First-principles data

According to HSE06, monoclinic VBiO4 [C2/c] has an E_form of -1.95 eV/atom.
According to HSE06, chalcopyrite silver aluminum diselenide has an E_form of -0.77 eV/atom.
According to r2SCAN, WTlOI2Br2 [C2/m] (remark: doubtful: it includes the strain energy of another functional's geometry) has an E_form of -1.01 eV/atom.
At the r2SCAN+SOC level, HgPb3Se4 [P4/mmm] shows an E_form of -0.43 eV/atom.
According to revTPSS, HfZrSnSe6 [P312] (remark: doubtful: it includes the strain energy of another functional's geometry) has an E_form of -1.01 eV/atom.
At the HSE06 level, CaZrO3 [R3c] shows an E_form of -3.42 eV/atom. When CaZrO3 (Pnma) is measured, the formation enthalpy is -1765.2 kJ/mol (298 K).
According to PBEsol, Be2Si2P3As [C2] has an E_form of -0.34 eV/atom.
At the HSE06 level, BaLaPt2Zn2 [P-3m1] shows an E_form of -0.85 eV/atom.
At the MS-B86bl level, Sc3YZn4 [P4/mmm] (remark: doubtful: it includes the strain energy of another functional's geometry) shows an E_form of -0.38 eV/atom.
At the HSE06 level, CsK2Sb [Fm-3m] (remark: doubtful: it includes the strain energy of another functional's geometry) shows an E_form of -0.45 eV/atom.
At the PBEsol level, CuGeTiZn [Pmmm] shows an E_form of -0.35 eV/atom.
According to rev-vdW-DF2, GaY2Zn [Amm2] (remark: doubtful: it includes the strain energy of another functional's geometry) has an E_form of -0.50 eV/atom.
At the AM05 level, Ga6AlSb7 [I-4m2] (remark: doubtful: it includes the strain energy of another functional's geometry) shows an E_form of -0.13 eV/atom.
According to LDA, AuPt2Sc3 [P4/mmm] (remark: doubtful: it includes the strain energy of another functional's geometry) has an E_form of -1.09 eV/atom.
According to LDA, BiCu3S4 [I-42m] (remark: doubtful: it includes the strain energy of another functional's geometry) has an E_form of -0.31 eV/atom.
At the r2SCAN+D3(BJ) level, Cl3NaZn [Cmc2_1] shows an E_form of -1.70 eV/atom.